- yttrium tungsten oxide (Y6WO12) (space group R-3), -1% [0001] uniaxial strain: MACE-MPA-0 (machine-learned potential) strain-induced change in total energy 0.886 meV per atom, stress along the uniaxial loading direction (positive for tension) -2.046 GPa